MoNi2V4W (space group Cmmm)
functional: HSE06
density of states within about 0.4 eV of the Fermi energy: 0.864 states/eV per atom
mixing enthalpy with respect to P4/mmm V2MoNi and P4/mmm V2WNi: 1.727 meV/atom

Al6Cu5Rh (space group Cmmm)
functional: GGA-PBEsol
density of states within about 0.4 eV of the Fermi energy: 0.192 states/eV per atom

FeMg6MnO8 (space group P4/mmm), N_O (next to 6 Mg), 1-in-16 replacement
functional: r²SCAN
density of states within about 0.4 eV of the Fermi energy: 0.088 states/eV per atom
spin polarisation near the Fermi level: 99.39 %
total spin magnetic moment of the cell: 1 μ_B
largest local magnetic moment (spin contribution): 4.225 μ_B

HfV5 (space group P2/m)
functional: GGA-PBEsol
density of states within about 0.4 eV of the Fermi energy: 1.588 states/eV per atom

AgCu3Zn4 (space group P4/mmm)
functional: LDA
density of states within about 0.4 eV of the Fermi energy: 0.246 states/eV per atom

AtBa2N2 (space group P-1), Ca_Ba, 1-in-12 replacement
functional: optB88-vdW
density of states within about 0.4 eV of the Fermi energy: 0.392 states/eV per atom

Ba3Bi4O12 (space group Im-3), neutral Ba vacancy, 38-atom cell
functional: optPBE-vdW
density of states within about 0.4 eV of the Fermi energy: 0.151 states/eV per atom

Sc3FeGa3Sn2 (space group P-62m), neutral Fe-on-Ga antisite, 27-atom cell
functional: GGA-PBEsol
density of states within about 0.4 eV of the Fermi energy: 0.508 states/eV per atom
spin polarisation near the Fermi level: 1.76 %
total spin magnetic moment of the cell: 3.053 μ_B
largest local magnetic moment (spin contribution): 2.195 μ_B

Ca2IrRuSn4 (space group Amm2), Ag_Ir, 1-in-4 replacement
functional: HSE03
density of states within about 0.4 eV of the Fermi energy: 0.378 states/eV per atom

MgRhScZn (space group F-43m)
functional: GGA-PBEsol
density of states within about 0.4 eV of the Fermi energy: 0.613 states/eV per atom

C2N3Nb4V (space group Amm2), Vac_Nb⁰ (site 2 of 4), calculated in a cell of 50 atoms
functional: r²SCAN+SOC
density of states within about 0.4 eV of the Fermi energy: 0.500 states/eV per atom

Ge2HfNi4Si2Zr2 (space group Immm)
functional: GGA-PBEsol
density of states within about 0.4 eV of the Fermi energy: 0.403 states/eV per atom
Voigt–Reuss–Hill shear modulus: 108.1 GPa
polycrystalline Young's modulus (Hill): 269.8 GPa
highest Gamma-point phonon wavenumber of the calculated cell: 408.2 cm^-1
mixing enthalpy with respect to Immm Zr3Ni4Ge2Si2 and Immm Hf3Ni4Ge2Si2: 12.55 meV/atom
Poisson's ratio (Voigt–Reuss–Hill average): 0.248

Ir3Ti4 (space group P6_3/m)
functional: r²SCAN+SOC
density of states within about 0.4 eV of the Fermi energy: 0.599 states/eV per atom

A15 Cr3Si, Na_Si, 1-in-8 replacement
functional: HISS
density of states within about 0.4 eV of the Fermi energy: 0.496 states/eV per atom

1T-Te2Zr
functional: r²SCAN+rVV10
density of states within about 0.4 eV of the Fermi energy: 0.250 states/eV per atom

B2Fe2NbTa (space group Amm2), Ga_B (site 1 of 2), 1-in-10 replacement
functional: HSE06
density of states within about 0.4 eV of the Fermi energy: 0.252 states/eV per atom
spin polarisation near the Fermi level: -20.08 %
total spin magnetic moment of the cell: 23.12 μ_B
largest local magnetic moment (spin contribution): 3.109 μ_B